Simulation summary

[r2SCAN+rVV10] K2Tb2ZrSe6 (space group C2/m): distance to the next valence band = 0.01 eV
[r2SCAN] NaV2O6H (space group C2/c): distance to the next valence band = 0.00 eV
[r2SCAN+rVV10] K2CaMgBi2 (space group P-4m2): distance to the next valence band = 0.00 eV
[r2SCAN+rVV10] BiCsGeCl6 (space group P312, #149): distance to the next valence band = 0.67 eV
[r2SCAN] SnTiO4 (space group Cm, #8): distance to the next valence band = 0.45 eV
[r2SCAN+rVV10] Bi2Sr2Ba2O (space group I4/mmm, #139): distance to the next valence band = 0.00 eV
[r2SCAN] CdCaSrO2Cl2 (space group Cm, #8): distance to the next valence band = 0.06 eV
[r2SCAN+rVV10] C6H10Cl2N2 (space group C2/c, #15): distance to the next valence band = 0.00 eV
[r2SCAN+rVV10] CsCl4F (space group C2/m, #12): distance to the next valence band = 0.02 eV
[r2SCAN] garnet-type Ga2Ca3Ge3O12: distance to the next valence band = 0.00 eV
[r2SCAN+rVV10] ThCa6Te8 (space group Fm-3m, #225): distance to the next valence band = 0.00 eV
[r2SCAN] monoclinic ScOF: distance to the next valence band = 0.00 eV
[r2SCAN+rVV10] AuSr2Sb (space group Fm-3m, #225): distance to the next valence band = 1.02 eV
[r2SCAN] IrPTe (space group Pbca): distance to the next valence band = 0.00 eV
[r2SCAN+rVV10] Au2CsAsS4 (space group I222, #23): distance to the next valence band = 0.44 eV
[r2SCAN] LaO2H2I (space group P21/m, #11): distance to the next valence band = 0.00 eV